reaction SiH3OC(CH3)(CHC(CH3)(O))* → SiH2OC(CH3)(CHC(CH3)(O))* + H* on Sc/Si-terminated ScSi(010) (axes c < a < b)
functional: r2SCAN+rVV10//rev-vdW-DF2
remark: the same calculation in rev-vdW-DF2 missed its lab check; the program warned about an electronic state; a lower, chelated state may have been missed; it probably has a faster way to split
forward activation barrier from the adsorbed reactant: 0.52 eV

N2H4(ads) → NH2NH(ads) + H(ads) on MeCp-covered Ir(111) (1.9 MeCp/nm²), 1.61 nm² cell
functional: RPBE//rev-vdW-DF2
forward activation barrier from the adsorbed reactant: 0.84 eV
ETS − E(separately adsorbed products): 0.77 eV

gas-phase reaction [La(OEt)3]2 → 2 La(OEt)3
functional: a collision-limit estimate on PBE0-D3(BJ)
remark: not checked against measurements
log10 of an upper bound on the high-pressure rate constant in s⁻¹ at 200 °C: -0.9
log10 of an upper bound on the high-pressure rate constant in s⁻¹ at 300 °C: 3.1
log10 of an upper bound on the high-pressure rate constant in s⁻¹ at 400 °C: 6.0

ferroelectric Pca2_1 HfO2(001) film sandwiched between Al(111) electrodes under short-circuit conditions, 8 cation planes thick, fcc Al strained to fit the film, abrupt single-domain model, polarization counted from cubic fluorite
functional: LDA on r2SCAN+rVV10 geometries
remark: the same calculation in r2SCAN+rVV10 missed its lab check; the electrode is strained by up to 7.3%; includes any change in the interface's bonding
ΔφBn on switching P from pointing toward the electrode to pointing away from it: -0.06 eV

SiH2Cl2* → SiHCl2* + H* on the Si-terminated Mo3Si(110) surface
functional: rev-vdW-DF2
remark: this method missed its lab check; the top lies below the separated reactants or products
forward activation barrier from the adsorbed reactant: 0.15 eV
transition-state energy relative to the gas-phase reactant: -1.41 eV

clean Si0.25Ge0.75(001)-2×1, band of the symmetric Si-Cl stretch of Cl bonded to Si (mixed with the Si-Si stretch of SiH bonded to two Cl and Si; one mode per cell) at the reacting site after the step SiH2Cl2(g) → SiHCl2* + H* (at the two atoms of one dimer (bare Si and bare Si)), 2.5 nm² cell
functional: DFT (PBEsol)
remark: the product may have lower forms
avg. bond length (stretching bonds): 2.063 angstrom

the gas-phase ion-pair formation e⁻ + GaFCl2 → GaCl2⁺ + F⁻ + e⁻
functional: PBE0-D3(BJ)//ωB97X-D3(BJ)
remark: not checked against measurements
Eth (thermochemical, 0 K): 9.95 eV

RuAl(100) slab with one Zr atom substituted at the Ru site 1.3 Å below its Al-terminated surface
functional: rev-vdW-DF2
Δz of Zr from the topmost clean-surface atoms (positive outward): -1.31 angstrom
Zr displacement from the ideal lattice site: 0.05 angstrom
distance from the zirconium atom to its nearest aluminum neighbor: 2.76 angstrom
distance from the zirconium atom to its nearest ruthenium neighbor: 2.78 angstrom
Zr Bader charge: 1.03 e
max. host atom displacement: 0.30 angstrom

amorphous Ga2O3, Ga atom (with a share of the trapped electrons; neighbours O at 1.85, 1.93 and 1.99 Å; nearest metal Ga at 2.47 Å; 1.46 Å from the defect) at an O vacancy holding one H (charge -1; as H on metal; the missing O was bonded to 4 Ga; nearest metals Ga at 1.2 Å, Ga at 1.5 Å, Ga at 3.2 Å, Ga at 3.4 Å and Ga at 3.4 Å)
functional: DFT (r2SCAN)
remark: a learned potential made the glass; metals trap two of the electrons, and in HSE06 such forms are almost never as stable as charge +1
gain ΔNs in sphere-integrated s-state occupation, referenced to the same atom in the defect-free system: 0.08

the gas-phase reaction Rh(iPr-amd)3 + NH3 → Rh(NH2)(iPr-amd)2 + HiPr-amd, iPr-amd: N,N'-diisopropylacetamidinato
functional: transition-state theory on r2SCAN-D4//PBE0-D3(BJ)
remark: not checked against measurements; the saddle lies below the separated products; the barrier from the reactants' complex may be much higher
log10(k′/s⁻¹), with k′ the pseudo-first-order rate constant at 100 Pa co-reactant and 200 °C: -1.7
log10(k′/s⁻¹), with k′ the pseudo-first-order rate constant at 100 Pa co-reactant and 300 °C: 0.6
log10(k′/s⁻¹), with k′ the pseudo-first-order rate constant at 100 Pa co-reactant and 400 °C: 1.5

otherwise clean GaAs(001)-β2(2×4), reaction H* + H* → H2(g) (recombinative desorption) at a threefold atom at the trench's edge and the dimer atom that it bears (Ga-H and As-H), 2.55 nm² cell
functional: transition-state theory on rev-vdW-DF2//r2SCAN+rVV10
remark: r2SCAN+rVV10 missed its lab check on barriers; a higher saddle may lie on the way
log k (base 10, s⁻¹), 400 °C: 3.0
log k (base 10, s⁻¹), 550 °C: 4.9
log k (base 10, s⁻¹), 700 °C: 6.2

Si-site S at the coincidence heterointerface of CoSi2(111) (Si termination) with TaN(0001) (WC prototype, N termination), substituting on the most open Si site, one solute atom per 0.86 nm², matched at 7:12 surface cells, rotated by 10.9°, TaN strained by -2.2% and -2.2%
functional: DFT (r2SCAN)
remark: not checked against measurements; an idealized interface, with no sites tried inside the TaN; a lower structure may exist; the clean interface may be only metastable
segregation energy from substitutional solution in the CoSi2 bulk (negative when the solute is bound): -0.19 eV